First-principles data

compound & symmetry & functional & remark & energy of mixing from K2PtTe2 and K2PtSe2 in the Immm structure [meV/atom] \\
\hline
monoclinic ordered K2PtTe1.5Se0.5 & Cm & PBE0 & doubtful: it includes the strain energy of another functional's geometry & 10.31 \\